DFT results

[HSE12s] Co2PdNi3As3 (space group Amm2) (remark: doubtful: the cells may be in different spin or electronic states, so their differences needn't come from the stated change): energy of mixing from CoNiAs and PdNiAs in the P-62m structure = -4.289 meV/atom